First-principles data

Formula & Symmetry & Case & Method & Remark & Result \\
\hline
wurtzite AlN & P63mc & S on N's site next to S on N's site, charge 0, atom: Al with 2 N at 1.86 to 1.87 Å, 2 S at 2.22 to 2.42 Å and 2 Al at 2.45 to 2.63 Å, 2.2 Å from the defect & r2SCAN ΔSCF & such values missed their lab check, which had only other elements & core-level Al 2p binding-energy shift (relative to the perfect crystal) -1.35 eV; initial-state part of the Al 2p shift (relative to the perfect crystal) -0.82 eV; final-state (screening) part of the Al 2p shift (relative to the perfect crystal) -0.53 eV \\
surface Si vacancy on Si-terminated MoSi$_{2}$(112) (C11b phase) & - & top atoms shifted to the lowest form found in the cut's own cell & r2SCAN + transition-state theory with r2SCAN vibrations & this method missed its lab check on pure metals' adatoms; may depend on the cell's size; this form of the face wouldn't be stable in equilibrium; may not be converged with the cell's size & log10 of the surface mass-transport diffusivity δD in cm³/s at 100 °C (across [11-1], stoichiometric crystal) -25.3; log10 of the surface mass-transport diffusivity δD in cm³/s at 300 °C (across [11-1], stoichiometric crystal) -19.9; log10 of the surface mass-transport diffusivity δD in cm³/s at 400 °C (across [11-1], stoichiometric crystal) -18.5 \\
bilayer of GaSe-type GaInSe2 (Se-In-Ga-Se from the bottom) on SnSe2 in AbC CaaC stacking & - & sites lettered from the bottom, anions in capitals, strained to a common lattice & DFT (LDA) & not checked against measurements & energy relative to AbC AbbA stacking 82.91 meV per unit cell; interlayer spacing between the facing atomic planes 3.692 Å; electrostatic potential step (vacuum above minus below) 256.2 mV \\
gas-phase dissociative electron attachment e⁻ + V(O)Et3 → V(O)Et2⁻ (rearranged) + C2H5 & - & - & B2GP-PLYP-D3(BJ)//ωB97X-D3(BJ) & not checked against measurements & thermochemical threshold energy at 0 K 1.49 eV \\
amorphous In-Ga-Zn-O (In:Ga:Zn = 5:1:6) & - & O atom (bonded to 4 Zn at 1.91 to 1.98 Å), defect-free, quenched sample 5 & DFT (r2SCAN) & such values missed their lab check; a learned potential made the glass & quadrupole coupling C_Q of ¹⁷O 0.50 MHz; field-gradient asymmetry η 0.66 \\
inward diffusion of H at the Si-terminated ZrSi2(021) surface & - & axes c < a < b, the most weakly bound atom of an adsorbed layer of 9.8 H atoms/nm² (6 per cell), with the others left on the surface, from its most stable site up to 2.58 Å deep to that 2.58 to 5.16 Å deep & RPBE on rescaled rev-vdW-DF2 geometries & not checked against measurements & overall barrier (without zero-point energy) 0.35 eV \\
α-quartz SiO$_{2}$(0001) with 9.7 geminal silanols per nm², Cl-substituted at 9.7 OH sites per nm² & - & one impact of a neutral 25 eV Ar atom, incident along the normal, on a line that passes 1.93 Å from Cl 0.7 Å above the top and 0.54 Å from O 1.4 Å below the top, slab at 0 K & DFT (r2SCAN) & not checked against measurements; a longer run might end differently; one trajectory, not a mean; too near zero to tell its sign & lasting energy change (of the relaxed slab holding the Ar and whatever left it, at rest, over the untouched slab and the free projectile) -0.03 eV \\
cleavage of the Si–H bond in Si(SiH$_{3}$)$_{2}$(OH)-H (Si cluster model) by aqueous OH⁻ & - & 3 further explicit waters, etchant at 1 mol/L, associative path & ωB97M-V/SMD//B3LYP-D4 & this method missed its lab check & Gibbs energy of the first intermediate relative to the separated reactants (adduct, 25 °C) 11.8 kJ/mol; Gibbs energy of the second intermediate relative to the separated reactants (with the bond broken and a new group on the center, 25 °C) 27.9 kJ/mol \\
amorphous gallium zinc oxide with an atomic Ga:Zn ratio of 1:5 & - & Zn atom (bonded to 4 O; 3.56 Å from the defect) at interstitial H (charge -1; as H on metal; nearest metals Zn at 1.7 Å, Zn at 1.8 Å, Zn at 2.8 Å, Zn at 3.3 Å and Zn at 3.4 Å) & DFT (r2SCAN) & not checked against measurements; a learned potential made the glass; usually not the lowest form at this charge; without the cell's charged background, about 0.2 eV higher per unit of positive charge; with the core hole its sign may differ & initial-state Zn 1s binding-energy shift (relative to its element's mean in the defect-free film) -0.42 eV; initial-state Zn 1s binding-energy shift (relative to the same atom without the defect) 0.00 eV \\
Zn4SeS3 & P-43m & Bi on S's site, an ordered alloy, in the growth that favours it most, with chemical potentials relative to the elements of 0 eV for Bi and -1.97 eV for S & r2SCAN with HSE06 band edges & an unsure finite-size correction; not checked against measurements & formation energy with Fermi level at valence band top (charge +5) 0.19 eV; formation energy with Fermi level at valence band top (charge +4) 0.42 eV \\
amorphous In-Ga-Zn oxide (In:Ga:Zn = 1:4:1) & - & Ga atom (bonded to 5 O; to 4 O without the defect; 3.34 Å from the defect) at an O vacancy (charge 0; the missing O was bonded to 1 In and 2 Ga; nearest metals In at 1.2 Å, Ga at 1.6 Å, Ga at 3.2 Å, Ga at 3.3 Å and Ga at 3.4 Å) & LAK on r2SCAN geometries & such values missed their lab check; a learned potential made the glass; includes a lasting rearrangement of the glass & quadrupole coupling C_Q of ⁷¹Ga 18.7 MHz \\
Al$_{2}$O$_{3}$ (amorphous, 7.2 surface OH per nm²) & - & N atom (in C11H24N3Zr; bonded to H, 2 C and Zr; donating an H bond to O) of reacted ZrCp(NMe2)3 (turned into C11H24N3Zr (with H from the slab, on O)), coverage 0.45 per nm² & PBEsol ΔSCF on r2SCAN+rVV10 geometries & its lab check passed, but had no case like this; one small patch, and a learned potential made the glass; the surface is metastable, as it has a lower form; other products may be lower & core-level N 1s binding energy (from the vacuum level of the adsorbate-free surface, calibrated to one measured line) 404.80 eV \\
surface reaction RhCl(PF3)2_ads → Rh(PF3)2_ads + Cl_ads on Rh(111) with 23.5 × 10¹⁴ cm⁻² of preadsorbed B & - & slab area 1.57 × 10⁻¹⁴ cm² per cell & RPBE//rev-vdW-DF2 & the surface itself rearranges; a bond is so stretched that an adsorbate may be little more than its pieces; the layer rearranges into a higher form than its reference, and a lower one may exist; it may split as it lands; the layer has a lower arrangement that the search missed; the search may have missed a lower arrangement of the layer; no saddle, and the path may rise further & energy of the proposed path's top above the adsorbed reactant 0.21 eV \\
bulk BAs (F-43m) in which Si substitutes for 3.12% of the B (N_Si = 1.1×10²¹ cm⁻³) & - & periodic array of neutral dopants, at the undoped r2SCAN lattice, no spin-orbit coupling & DFT (r2SCAN) & not checked against measurements & Fermi level above the conduction band edge 0.293 eV \\
lithium and vanadium co-doped AlN, rocksalt phase, at 8.33% and 8.33% of the cation sites, respectively & - & stress-free, one quasi-random Al40Li4V4N48 cell & DFT-PBEsol & the same calculation in r2SCAN+rVV10 missed its lab check; a structure has almost no gap, so the k-mesh may be too coarse & energy relative to the wurtzite phase 25.2 meV per formula unit \\
single Pb atom on freestanding 1T-HfSe$_{2}$ monolayer with two Se vacancies at nearest sites on opposite faces & - & - & rev-vdW-DF2 on r2SCAN+rVV10 geometries & not checked against measurements; may not be converged; the empty opening is metastable; leaving the opening costs more & barrier to pass through the sheet from where it lands 0.61 eV \\